Calculated properties

PET-OMat-S (machine-learned potential) run on CdZr3C2 [P63/mmc] finished: volume = 16.7 Å³/atom
HSE06 hybrid DFT run on NiFeBaP2 [F222] (remark: doubtful: the cell isn't fully relaxed) finished: net magnetic moment = 0.20 μB/atom
rev-vdW-DF2 run on MnSeSN3Cl2 [P-1] finished: net magnetic moment = 0.25 μB/atom
DFT-LDA run on SnCu4Pt3 [C2/m], cell parameters taken from Pt3Pd4Sn finished: density of states within about 0.2 eV of the Fermi level = 0.360 states/eV per atom
PET-OMat-S (machine-learned potential) run on Ca2Au4GaGe3 [P-4m2] finished: volume = 21.1 Å³/atom
r2SCAN meta-GGA run on PdPtCo2 [P4/mmm], under uniaxial strain of +0.5% in the [001] direction finished: net magnetic moment = 1.20 μB/atom
rev-vdW-DF2 run on Sn4GeS4Se6 [P3m1] finished: volume = 24.2 Å³/atom
r2SCAN meta-GGA run on Ru3WZr2Si3 [Amm2], +1.5% isotropic strain within the (001) plane finished: volume = 15.4 Å³/atom